Task: estimate the hybrid DFT (HSE06) result for the point defect P(O) in baddeleyite-type HfO2 (3-fold O site, q = -1, relaxed with P off-center).
Answer: interatomic distance between P and the closest of the oxygen atoms neighboring it or its unrelaxed position 2.75 Å, k_stretch(P–O) for the O closest to P among those adjacent to it or to its initial site 4.1 eV/Å², interatomic distance from P to its 2nd nearest O among the neighbours of P and of its original site 2.90 Å and spring constant for stretching between phosphorus and the 2nd closest oxygen atom adjacent to it or to its initial position 3.0 eV/Å²

Q: What does HISS give for an N DB with three Ga back bonds near the Si3N4/GaN interfaces on the polar faces (1.0 Å into the GaN from interface 2, the N face, (000-1), of GaN against Si3N4, total charge 0, reaction: N• + H2 → N-H + H) (remark: one path at one site in one model; the dangling bond's spin starts on another atom; not checked against measurements)?
A: The reaction energy ΔE_r with non-interacting reactants and non-interacting products is 0.15 eV.

Task: estimate the PBE0-D3(BJ) on r²SCAN+rVV10 geometries result for the reaction Si-N + HBr → Si-Br + H-N of one molecule with one Si-N bond in amorphous Si28B24N54C8H10 cell representing SiBCN with 8 at.% H (at one 1.66 Å bond picked as typical, with the attacked Si bonded to 3 N and 1 C, and the leaving N to 1 B and 1 Si at an angle of 144° to the bond) (remark: the glass is a bond-switching model; this glass's gap and easiest reactions may be those of defects).
Answer: calculated Γ-point band gap of the cell before the molecule is introduced 4.30 eV

Task: estimate the r²SCAN+rVV10//rev-vdW-DF2 result for the reaction Al(CH3)2Cl* → Al(CH3)2* + Cl* on Al/Cu-terminated η2-CuAl(001) (axes b < c < a) (remark: this method puts whole depositions too far uphill).
Answer: surface reaction energy ΔE, each adsorbate in its own cell 0.27 eV

Q: What does r²SCAN ΔSCF give for the O atom (of those within 4 Å) whose 1s level changes most at an O vacancy (charge +2) in a-In-Ga-O (cation ratio In:Ga = 3:1) (remark: not checked against measurements; a learned potential made the glass; some sites aren't minima in HSE06; some sites include a lasting rearrangement of the glass)?
A: The 1-sigma scatter of the oxygen 1s core-electron binding energy shift (ΔCEBE) across 35 sites is 0.41 eV.

Q: What does HSE06 ΔSCF on r²SCAN+rVV10 geometries give for a Cl atom (bonded to Al; one of 3 alike) of intact adsorbed AlCl3 on F/a-SiO2 at 4.1 F atoms nm⁻² (areal coverage of 0.69 per square nanometer) (remark: not checked against measurements; one small patch, and a learned potential made the glass; the surface is metastable, as it has a lower form)?
A: The Cl 2p3/2 core-electron binding energy shift (ΔCEBE) relative to Cl bound to Al in an isolated AlCl3 molecule is -1.67 eV.

Task: estimate the rev-vdW-DF2 result for an ordered monolayer of the alkyne C20H38 (R-C≡CH → RCC* + ½ H2, R = octadecyl) on clean (110) facet of NiAl (remark: not checked against measurements; a small difference, which magnifies errors).
Answer: ΔE_rxn per additional molecule for a coverage change from 3.46 to 4.33 nm⁻² (exothermic if negative) -3.3 eV

Task: estimate the LAK on r²SCAN geometries result for an O atom (bonded to 2 In and 1 Zn; 2.90 Å from the defect) at an O vacancy (charge 0; the missing O was bonded to 2 In and 2 Zn; nearest metals In at 1.6 Å, Zn at 1.9 Å, In at 2.2 Å, Zn at 2.7 Å and In at 3.8 Å) in a-In-Zn-O (cation ratio In:Zn = 5:1) (remark: such values missed their lab check; a learned potential made the glass; it may ionize in a larger cell).
Answer: ¹⁷O quadrupolar coupling constant C_Q 4.67 MHz

Task: estimate the harmonic transition-state theory on rev-vdW-DF2 result for the reaction Ru(PhEt)(chd)* → Ru(cyclo[C(CH2CH2)CHCHCHCHCH])(chd)* + H* on Ru(10-15) precovered with 5.9 O per nm² (1.69 nm² cell, PhEt: ethylbenzene, chd: 1,3-cyclohexadiene) (remark: this method missed its lab check on clean surfaces' barriers; a bond is so stretched that an adsorbate may be little more than its pieces; the layer rearranges into a higher form than its reference, and a lower one may exist; the search may have missed a lower arrangement of the layer; may be too fast, as any rise to the separated fragments isn't counted).
Answer: base-10 logarithm of the forward reaction rate constant in s⁻¹ at 200 °C 6.9, base-10 logarithm of the forward reaction rate constant in s⁻¹ at 300 °C 7.9 and base-10 logarithm of the forward reaction rate constant in s⁻¹ at 400 °C 8.5

Q: What does DLPNO-CCSD(T)/CBS//B3LYP-D4 plus ωB97M-V/SMD solvation give for aqueous Ge-Si scission with F⁻ as the etching species (GeH2F-SiH3 cluster for SiGe) (explicit solvation by 3 extra waters, 1 molar etchant, direct channel, not via an adduct) (remark: this method missed its lab check; ωB97M-V's barriers for Ge and SiGe are far above those from measured etch rates)?
A: The maximum Gibbs energy rise from the reactants or any minimum to a later transition state at 25 °C is 159.5 kJ/mol and the log10 of the Eyring rate constant per bond (s⁻¹) at 25 °C and 1 M etchant is -15.1.

Task: estimate the LAK on r²SCAN geometries result for an In atom (neighbours O at 2.10, 2.13, 2.18, 2.23 and 2.39 Å; nearest metal In at 3.17 Å; 2.09 Å from the defect) at an O vacancy holding one H (charge 0; as H on metal; the missing O was bonded to 2 In and 1 Zn; nearest metals In at 1.9 Å, In at 2.1 Å, Zn at 2.1 Å, Ga at 3.3 Å and Zn at 3.4 Å) in a-InGaZnO4 cooled at a rate of 3 × 10¹² K/s (remark: a learned potential made the glass; it may ionize in a larger cell; this form is never the stable one in HSE06).
Answer: s contribution to the local spin moment in the PAW sphere 0.053 electrons, p-orbital spin population in the atom's PAW sphere 0.027 electrons and d spin density integrated over the atom's PAW sphere 0.004 electrons

Task: estimate the PBEsol ΔSCF on r²SCAN+rVV10 geometries result for a surface N atom (bonded to 2 Si, and to C of the adsorbate; 0.3 Å below the adsorbate-free surface's top heavy atom; one of 2 alike) beside intact adsorbed Mo(CO)6 on clean β-Si3N4(0001) surface (areal coverage of 0.67 per square nanometer) (remark: its lab check passed, but had no case like this; the surface is metastable, as it has a lower form; at best metastable, as a reacted form is lower).
Answer: N 1s BE (vs. E_vac of the adsorbate-free surface, one-point calibration to experiment) 404.05 eV and N 1s core-level shift with respect to the substrate line 1.23 eV

Task: estimate the HSE06 on r²SCAN geometries result for an In atom (bonded to 6 O; 2.63 Å from the defect) at interstitial H (charge +1; as a hydroxyl; nearest metals In at 2.5 Å, Ga at 2.6 Å, Zn at 2.6 Å, In at 2.6 Å and In at 2.7 Å) in a-InGaZnO (In:Ga:Zn = 3:1:1) (remark: such values missed their lab check, which had only other elements; a learned potential made the glass).
Answer: ¹¹⁵In nuclear quadrupole coupling constant (C_Q) -264 MHz

Q: What does PW6B95-D3(BJ) on a saddle from the learned potential OrbMol-v2 give for the gas-phase silylation ReF6 + Si2H6 → Re(SiH3)F5 + SiH3F (remark: not checked against measurements; DFT didn't confirm this saddle; strong spin-orbit coupling is left out)?
A: The E_elec(TS) − E_elec(separated reactants) on the doublet surface is 98.2 kJ/mol.

Q: What does hybrid DFT (HSE06) give for Bi on Hf's site in HfSiO4 in I41/amd (charge 0, spin 1/2, about D2d symmetry, nucleus: Bi with 8 O at 2.21 to 2.35 Å, part of the defect and with the most spin)?
A: The Voronoi spin population of the atom is 0.268 electrons, the atomic s spin population ρ_s (PAW sphere) is 0.319 electrons, the p-orbital spin population in the atom's PAW sphere is -0.021 electrons and the d-projected spin magnetization within the atom's PAW sphere is -0.001 electrons.

Task: estimate the r²SCAN+rVV10 result for a 2-atom Sb cluster on bare WC(0001), ending in W (lowest form found, unreacted with the surface) (remark: this method missed its lab check).
Answer: per-atom dissociation energy of the supported cluster into isolated adatoms -0.04 eV, dissociation energy for loss of one atom as an isolated adatom -0.08 eV and mean adsorption energy per atom relative to free atoms (positive = exothermic) 4.60 eV

Q: What does hybrid DFT (HSE06) give for hydrogen interstitial (H_i) in amorphous Sn-Zn oxide with Sn:Zn = 1:1 (155-atom supercell, sample 2, E_F at the CBM, referenced to ½H2) (remark: a learned potential made the glass; not checked against measurements; corrected for the glass's own relaxation)?
A: The minimum formation energy across sites in the -1 charge state, excluding non-hydride configurations at -1 is 0.59 eV.

Task: estimate the hybrid DFT (HSE06) result for Nb on Zr's site next to a vacancy of O in monoclinic ZrO2 in P21/c (charge +2, spin 1/2, on the O site with 3 Zr at a mean 2.09 Å, about C1 symmetry, nucleus: Zr with 6 O at 2.04 to 2.24 Å, 3.57 Å from the atom with the most spin) (remark: hardly checked against measurements for such a metal; the isotropic part is numerically unsure by about 3 MHz; the isotropic part lacks core polarization).
Answer: zirconium-91 principal hyperfine coupling (smallest in magnitude) 2.58 MHz, intermediate-magnitude principal value of the ⁹¹Zr hyperfine tensor 8.37 MHz and A(⁹¹Zr) principal value (largest in magnitude) 10.4 MHz

Task: estimate the rev-vdW-DF2//r²SCAN+rVV10 result for the reaction Si3H8(g) → SiH(SiH3)2* + H* (dissociative adsorption; SiH(SiH3)2 goes to the Sn atom and H to the Ge atom) at the two atoms of one dimer (bare Ge and bare Sn) on bare Ge(001)-2×1 surface (slab model with a 2.56 nm² lateral cell) (remark: r2SCAN+rVV10 missed its lab check on barriers; a lower path may exist; the saddle covers only part of the step).
Answer: forward reaction barrier from the adsorbed state 0.58 eV and transition state energy with respect to the isolated reactants -0.05 eV

Q: What does r²SCAN with half a core hole give for an O atom (neighbours Zn at 1.93 Å (which has 4 O), Zn at 1.96 Å (4 O), Zn at 1.99 Å (5 O), Zn at 2.10 Å (5 O)) in a-Ga-Zn-O (cation ratio Ga:Zn = 1:5) (pristine, quenched model 3, 1 eV broadening, energies calibrated against the measured ZnO peak) (remark: such values missed their lab check; a learned potential made the glass)?
A: The onset energy of the oxygen K-edge NEXAFS spectrum at the 0.25 Mb level is 531.90 eV, the centroid energy of the O K-edge absorption spectrum between 528 and 548 eV is 539.00 eV, the X-ray absorption peak energy E_p (O K edge, 1st of 3 peaks) is 535.1 eV, the O K-edge absorption peak energy (2nd of 3 peaks) is 537.8 eV and the O K-edge XANES peak position (peak 3 of 3) is 546.4 eV.

Task: estimate the r²SCAN+rVV10 result for MeOH adsorbed on 4H-SiC(000-1), with one H on each top C atom (molecular adsorbate, areal density 1.02 nm⁻²).
Answer: total Bader charge summed over the adsorbate atoms, net of nuclear charge -0.02 e and VL shift upon adsorption 0.35 eV

Task: estimate the BEEF-vdW on rescaled rev-vdW-DF2 geometries result for Ag substituting for one Si atom at a depth of 0.5 Å in Si/Ti-terminated C54-TiSi2(131) (unit cell with a < b < c) (remark: the same calculation in rev-vdW-DF2 missed its lab check on pure metals).
Answer: Ag_Si defect formation energy with chemical potentials from solid Ag and solid Si 0.91 eV and seg. energy (ref. like site at depth 4.6 Å, negative favors this site) -1.56 eV

Q: What does dielectric-dependent range-separated hybrid r²SCAN give for NO on P's site in free-standing monolayer phosphorene (remark: such values missed their lab check)?
A: The charge-state transition level (0/-) referenced to the VBM is 2.16 eV, the charge-state transition level (0/-) under the CBM is -0.01 eV and the vacuum-aligned ε(0/-1) is -3.60 eV.

Q: What does HISS give for an O vacancy near the interface of SiO2 on Si3N4 (model 2) (5.4 Å deep in a-SiO2 from interface 1, bonded to 2 Si, for E_F at the valence band edge of a-Si3N4 and O2 molecules as the reservoir) (remark: one site in one model; its rebonding leaves an atom further out short of a bond; not checked against measurements)?
A: The defect formation energy E_f for q = +2 is 3.99 eV.